Within r2SCAN+U+rVV10, Sr2VBr6 in C2/m (temperature: 300) (remark: without scattering by spins) is found to have a lattice thermal conductivity in r2SCAN+U with dispersion forces at 300 K in the best direction of 2.5 W/(m K), a mean lattice thermal conductivity with one isotope of each element at 300 K by the Boltzmann equation in r2SCAN+U of 1.79 W/(m K), a lattice thermal conductivity along a at 300 K by the Boltzmann equation in r2SCAN+U of 1.47 W/(m K), a lattice thermal conductivity along b at 300 K by the Boltzmann equation in r2SCAN+U of 2.53 W/(m K) and a lattice thermal conductivity along c at 300 K by the Boltzmann equation in r2SCAN+U of 1.36 W/(m K).